CuAu-type PtNi by DFT (PBEsol) -> electronic mean free path λ at T = 300 K weighted by contribution to the current 24 nm, current spin polarization (majority spin positive) 56 %
D03 Fe3Ga in Fm-3m by DFT (PBEsol) -> electronic mean free path λ at T = 300 K weighted by contribution to the current 16 nm, current spin polarization (majority spin positive) 69 %
EuRhSi3 in I4mm by DFT (PBEsol) -> electronic mean free path λ at T = 300 K weighted by contribution to the current 8.9 nm, abs((j_↑ − j_↓)/(j_↑ + j_↓)) 0.0 %
SnCu4Mn in F-43m, No. 216 by DFT (PBEsol) -> electronic mean free path λ at T = 300 K weighted by contribution to the current 15 nm, abs((j_↑ − j_↓)/(j_↑ + j_↓)) 0.0 %
Co7Fe9 in Pm-3m, No. 221 by DFT (PBEsol) -> electronic mean free path λ at T = 300 K weighted by contribution to the current 59 nm, current spin polarization (majority spin positive) 93 %
ZrFePd6 in P4/mmm by DFT (PBEsol) -> electronic mean free path λ at T = 300 K weighted by contribution to the current 24 nm, current spin polarization (majority spin positive) 56 %
MnAu in P4/mmm by DFT (PBEsol) -> electronic mean free path λ at T = 300 K weighted by contribution to the current 6.4 nm, abs((j_↑ − j_↓)/(j_↑ + j_↓)) 0.0 %
NiCo in Pmma, No. 51 by DFT (PBEsol) -> electronic mean free path λ at T = 300 K weighted by contribution to the current 62 nm, current spin polarization (majority spin positive) 88 %
CoSmSb2 in P4/nmm, No. 129 by DFT (PBEsol) -> electronic mean free path λ at T = 300 K weighted by contribution to the current 6.8 nm, abs((j_↑ − j_↓)/(j_↑ + j_↓)) 0.0 %
CoFe7 in R-3m, No. 166 by DFT (PBEsol) -> electronic mean free path λ at T = 300 K weighted by contribution to the current 10 nm, current spin polarization (majority spin positive) 7 %
Cu2Co3Ho in P6/mmm, No. 191 by DFT (PBEsol) -> electronic mean free path λ at T = 300 K weighted by contribution to the current 5.2 nm, abs((j_↑ − j_↓)/(j_↑ + j_↓)) 0.0 %
Heusler SnZrCo2 in Fm-3m, No. 225 by DFT (PBEsol) -> electronic mean free path λ at T = 300 K weighted by contribution to the current 12 nm, current spin polarization (majority spin positive) 100 %
Au5Mn2 in C2/m, No. 12 by DFT (PBEsol) -> electronic mean free path λ at T = 300 K weighted by contribution to the current 17 nm, abs((j_↑ − j_↓)/(j_↑ + j_↓)) 0.0 %
EuGe3 in P6_3/mmc, No. 194 by DFT (PBEsol) -> electronic mean free path λ at T = 300 K weighted by contribution to the current 4.3 nm, abs((j_↑ − j_↓)/(j_↑ + j_↓)) 0.0 %
MgZn2-type Zn2Ti by DFT (PBEsol) -> electronic mean free path λ at T = 300 K weighted by contribution to the current 5.4 nm, current spin polarization (majority spin positive) 0.0 %
MnTiAs2 in P-3m1, No. 164 by DFT (PBEsol) -> electronic mean free path λ at T = 300 K weighted by contribution to the current 4.4 nm, current spin polarization (majority spin positive) 30 %
Co8Al in I4/mmm by DFT (PBEsol) -> electronic mean free path λ at T = 300 K weighted by contribution to the current 36 nm, current spin polarization (majority spin positive) 93 %
Co4PrB in P6/mmm, No. 191 by DFT (PBEsol) -> electronic mean free path λ at T = 300 K weighted by contribution to the current 8.0 nm, current spin polarization (majority spin positive) 92 %
half-Heusler NiMnSb in F-43m, No. 216 by DFT (PBEsol) -> electronic mean free path λ at T = 300 K weighted by contribution to the current 17 nm, current spin polarization (majority spin positive) 100 %
EuMgPd in Pnma by DFT (PBEsol) -> electronic mean free path λ at T = 300 K weighted by contribution to the current 13 nm, current spin polarization (majority spin positive) -21 %
Pt3NiFe2 in Cmmm, No. 65 by DFT (PBEsol) -> electronic mean free path λ at T = 300 K weighted by contribution to the current 33 nm, current spin polarization (majority spin positive) 91 %
SnRuMn2 in I-4m2, No. 119 by DFT (PBEsol) -> electronic mean free path λ at T = 300 K weighted by contribution to the current 11 nm, abs((j_↑ − j_↓)/(j_↑ + j_↓)) 10 %
EuC6 in P6_3/mmc, No. 194 by DFT (PBEsol) -> electronic mean free path λ at T = 300 K weighted by contribution to the current 4.5 nm, abs((j_↑ − j_↓)/(j_↑ + j_↓)) 0.0 %
Al4Co5Mn in P4/mmm, No. 123 by DFT (PBEsol) -> electronic mean free path λ at T = 300 K weighted by contribution to the current 43 nm, current spin polarization (majority spin positive) -67 %
Mn6TbGe6 in P6/mmm, No. 191 by DFT (PBEsol) -> electronic mean free path λ at T = 300 K weighted by contribution to the current 8.9 nm, abs((j_↑ − j_↓)/(j_↑ + j_↓)) 0.0 %
TiBe2 in Fd-3m by DFT (PBEsol) -> electronic mean free path λ at T = 300 K weighted by contribution to the current 5.0 nm, current spin polarization (majority spin positive) -10 %
Mn2LuGe2 in I4/mmm, No. 139 by DFT (PBEsol) -> electronic mean free path λ at T = 300 K weighted by contribution to the current 2.8 nm, abs((j_↑ − j_↓)/(j_↑ + j_↓)) 0.0 %
CoFeB in Fmmm, No. 69 by DFT (PBEsol) -> electronic mean free path λ at T = 300 K weighted by contribution to the current 8.0 nm, current spin polarization (majority spin positive) 67 %
Ni by DFT (PBEsol) -> electronic mean free path λ at T = 300 K weighted by contribution to the current 71 nm, current spin polarization (majority spin positive) 74 %
Sn6Fe6Sc in P6/mmm, No. 191 by DFT (PBEsol) -> electronic mean free path λ at T = 300 K weighted by contribution to the current 2.3 nm, abs((j_↑ − j_↓)/(j_↑ + j_↓)) 0.0 %
gupeiite (Fe3Si) by DFT (PBEsol) -> electronic mean free path λ at T = 300 K weighted by contribution to the current 4.9 nm, current spin polarization (majority spin positive) 11 %
MnMgGe in P4/nmm, No. 129 by DFT (PBEsol) -> electronic mean free path λ at T = 300 K weighted by contribution to the current 3.4 nm, abs((j_↑ − j_↓)/(j_↑ + j_↓)) 0.0 %